DFT results

r2SCAN+rVV10 predicts that a Mo atom (bonded to 2 O and 2 Cl, and to O of the surface) of intact adsorbed MoO2Cl2 on Ru(0001)-(2×2) with 0.25 ML of O in hcp sites (coverage = 0.99/nm2) (remark: at best metastable, as a reacted form is lower) has a shortest Mo-O bond distance of 1.67 angstrom, a maximum bond distance r_max(Mo–O) of 1.91 angstrom, a Mo-Cl bond distance of 2.48 angstrom, an interatomic distance of the Mo-O bond (adsorbate to substrate) of 2.01 angstrom and a Δz above the uppermost heavy atom of the adsorbate-free surface of 1.4 angstrom.
r2SCAN+rVV10 gives a Mo atom (in ClMoO2; bonded to 2 O and Cl, and to 2 O of the surface) of the adsorbed product of the step O-H* + MoO2Cl2 → O-MoO2Cl* + HCl on amorphous InGaZnO4 surface with OH at an areal density of 6.9 nm⁻² (coverage = 0.86/nm2) (remark: one small patch, and a learned potential made the glass; the surface is metastable, as it has a lower form; the product may have lower forms) a shortest Mo-O bond distance of 1.70 angstrom, a maximum bond distance r_max(Mo–O) of 1.71 angstrom, a Mo-Cl bond distance of 2.34 angstrom, a shortest Mo–O bond length to the surface of 1.83 angstrom, a longest Mo–O(surf) bond length of 2.39 angstrom and a Δz above the uppermost heavy atom of the adsorbate-free surface of -0.1 angstrom.
r2SCAN+rVV10 gives a surface Mo atom (bonded to 2 O and 10 Mo, and to O of the adsorbate; 1.1 Å below the adsorbate-free surface's top heavy atom) beside intact adsorbed MeOH on 0.5 ML O(3-fold hollow)/Mo(110)-(2×1) (coverage = 0.89/nm2) a shortest Mo-O bond distance of 2.04 angstrom, a maximum bond distance r_max(Mo–O) of 2.09 angstrom, a lower end of the Mo–Mo bond-length range of 2.59 angstrom, a longest Mo-Mo bond distance of 3.17 angstrom and a substrate–adsorbate bond distance d(Mo–O) of 2.40 angstrom.
r2SCAN+rVV10 gives a Mo atom (in ClMoO2; bonded to 2 O and Cl, and to Cu of the surface) of the adsorbed product of the step MoO2Cl2 → MoO2Cl* + Cl* on bare Cu(111) (coverage 1.14 per nm²) (remark: the product may have lower forms) a shortest Mo-O bond distance of 1.73 angstrom, a maximum bond distance r_max(Mo–O) of 1.74 angstrom, a Mo-Cl bond distance of 2.26 angstrom, an interatomic distance of the Mo-Cu bond (adsorbate to substrate) of 2.46 angstrom and a Δz above the uppermost heavy atom of the adsorbate-free surface of 2.2 angstrom.
r2SCAN+rVV10 predicts that a Mo atom (bonded to 2 O and 2 Cl, and to O of the surface) of intact adsorbed MoO2Cl2 on hydroxylated wurtzite ZnO(0001), with 5.6 bridging OH per nm² (coverage 0.92 per nm²) (remark: the slab has an unscreened polarization field; partly dissociated, with a bond stretched by over 18%; a bond of the surface opens) has a shortest Mo-O bond distance of 1.68 angstrom, a maximum bond distance r_max(Mo–O) of 1.76 angstrom, a shortest Mo-Cl bond distance of 2.48 angstrom, a maximum bond distance r_max(Mo–Cl) of 2.69 angstrom, an interatomic distance of the Mo-O bond (adsorbate to substrate) of 1.78 angstrom and a Δz above the uppermost heavy atom of the adsorbate-free surface of 1.3 angstrom.
r2SCAN+rVV10 predicts that a Mo atom (in ClMoO2; bonded to 2 O and Cl, and to O of the surface) of reacted MoO2Cl2 (split into ClMoO2 (on Hf and O) and Cl (on Hf)) on amorphous HfO2 surface with F at an areal density of 6.7 atoms/nm² (coverage = 0.84/nm2) (remark: one small patch, and a learned potential made the glass; the surface is metastable, as it has a lower form; other products may be lower) has a shortest Mo-O bond distance of 1.73 angstrom, a maximum bond distance r_max(Mo–O) of 1.74 angstrom, a Mo-Cl bond distance of 2.24 angstrom, an interatomic distance of the Mo-O bond (adsorbate to substrate) of 1.74 angstrom and a Δz above the uppermost heavy atom of the adsorbate-free surface of -1.0 angstrom.
r2SCAN+rVV10 predicts that a Mo atom (in Cl3H2MoO2; bonded to 2 O and 3 Cl, and to O of the surface) of the adsorbed product of the step O-MoOCl3* + H2O → O-MoCl3(OH)2* (earlier: MoOCl4 binds at O-H and loses Cl as HCl) on α-cristobalite SiO2(101) with 4.9 single silanols per nm² (coverage 0.61 per nm²) (remark: the product may have lower forms) has a shortest Mo-O bond distance of 1.84 angstrom, a maximum bond distance r_max(Mo–O) of 1.85 angstrom, a shortest Mo-Cl bond distance of 2.31 angstrom, a maximum bond distance r_max(Mo–Cl) of 2.42 angstrom, an interatomic distance of the Mo-O bond (adsorbate to substrate) of 1.84 angstrom and a Δz above the uppermost heavy atom of the adsorbate-free surface of 1.8 angstrom.
r2SCAN+rVV10 gives a Mo atom (bonded to 2 O and 2 Cl, and to 2 Si and 2 Ni of the surface) of intact adsorbed MoO2Cl2 on bare NiSi(010), in the setting Pnma, whose b is the shortest axis (coverage 0.89 per nm²) (remark: the thin slab distorts; the surface is metastable, as it has a lower form) a shortest Mo-O bond distance of 1.89 angstrom, a maximum bond distance r_max(Mo–O) of 1.93 angstrom, a shortest Mo-Cl bond distance of 2.37 angstrom, a maximum bond distance r_max(Mo–Cl) of 2.65 angstrom, a shortest Mo–Si bond length to the surface of 2.56 angstrom and a longest Mo–Si(surf) bond length of 2.79 angstrom.
r2SCAN+rVV10 gives a Mo atom (in MoO2; bonded to 2 O, and to 3 Rh of the surface) of the adsorbed product of the step MoO2Cl* → MoO2* + Cl* (earlier: MoO2Cl2 dissociates at its bond to Cl) on adsorbate-free Rh(111) (coverage = 1.01/nm2) (remark: the product may have lower forms) a shortest Mo-O bond distance of 1.70 angstrom, a maximum bond distance r_max(Mo–O) of 1.79 angstrom, a shortest Mo–Rh bond length to the surface of 2.42 angstrom, a longest Mo–Rh(surf) bond length of 3.29 angstrom and a Δz above the uppermost heavy atom of the adsorbate-free surface of 2.0 angstrom.